DFT results

With r2SCAN meta-GGA, we obtain for the Σ73 (981)[-111] symmetric tilt grain boundary in fcc Cu (remark: a lower structure may exist; may depend on the cell's size) a radius of the largest interstitial hole, to the nearest nucleus of 1.93 Å.